At the optB86b-vdW on r2SCAN geometries level, Al migration by the vacancy mechanism in V2N (P-31m) (on V's site, paired with a vacancy of V) (remark: not checked against measurements) shows a solute–vacancy binding enthalpy at 0 K (positive when the pair is bound) of 0.15 eV.
At the harmonic transition-state theory on rev-vdW-DF2 level, the H-elimination step cyclo[CH₂CH₂CH₂CHCH]* → cyclo[CH₂CH₂CHCHCH]* + H* on an Mo(321) slab (remark: this method missed its lab check on barriers) shows a log10(k1/s⁻¹), forward step, T = 200 °C of 11.5, a log10(k1/s⁻¹), forward step, T = 300 °C of 11.6, a log10(k1/s⁻¹), forward step, T = 400 °C of 11.7, a log10 of the site-normalized backward rate constant in s⁻¹ at unit coverages, 300 °C of 5.2 and a log10 of the reaction probability per incident gas molecule at 300 °C of 0.0.
According to LDA, Hf₀.₅Zr₀.₅O₂ (Pca2₁) doped with Ti at 12.5% of the cation sublattice (Hf₁₄Zr₁₄Ti₄O₆₄ SQS (one configuration), (001) film, in-plane strain 0% biaxial, single domain, long axis labelled 1, polarization axis labelled 3 with its sense taken from the fluorite parent) (remark: not checked against measurements) has a d33,f along the film normal of -5.03 pm/V.
At the PBE0-D3(BJ)//ωB97X-D3(BJ) level, H atom elimination from CH₂SH upon gas-phase electron capture to leave the H₂CS⁻ anion (parent molecule: sulfanylmethyl radical) (remark: not checked against measurements) shows a minimum energy thermochemically required for the reaction at 0 K of 1.34 eV.